Formula & Space group & Case & Method & Remark & Result \\
\hline
BaCu2Mg(11-20) surface & R-3m & 6.8 Å film & DFT-r2SCAN & doubtful & D(E) averaged from about 0.2 eV below to about 0.2 eV above EF 0.488 states/eV per atom \\
CoNiGe & P-62m & (10-10) surface, 17.1 Å film & DFT-HSE06 & doubtful & workfunction 4.53 eV \\